First-principles data

At the PBEsol level, monoclinic InGaPSb (Pm) shows a minimum first-shell coordination distance d_min of Sb of 2.601 angstrom and a longest Sb bond length in the first coordination shell of 2.767 angstrom.
At the PBE+D3(BJ) level, monoclinic Sb₂S₃ (C2/m) shows a minimum first-shell coordination distance d_min of Sb of 2.487 angstrom and a longest Sb bond length in the first coordination shell of 2.847 angstrom.
According to r²SCAN+D3(BJ), monoclinic Sb₄SeTe₅ (Cm) has a minimum first-shell coordination distance d_min of Sb of 2.614 angstrom and a longest Sb bond length in the first coordination shell of 3.351 angstrom.
At the r2SCAN level, monoclinic Ga₂AlSb₃ (C2/m) shows a minimum first-shell coordination distance d_min of Sb of 2.850 angstrom and a longest Sb bond length in the first coordination shell of 3.225 angstrom.